Calculated properties

When Ti2Si3C5 [Cm] is calculated with PET-OMat-S (machine-learned potential), the average volume per atom is 11.6 Å^3/atom.